Computed values

| formula | symmetry | case | theory | remark | integrated spin density summed over all C sites [electrons] | integrated spin density summed over all Si sites [electrons] |
|---|---|---|---|---|---|---|
| 3C-SiC | F-43m | vacancy of Si, 3C polytype, charge +1, spin 1/2, about C2v symmetry | r²SCAN on HSE06 geometries | a lower, rearranged state exists; the state is in doubt; may be spin-contaminated | 0.96 | 0.04 |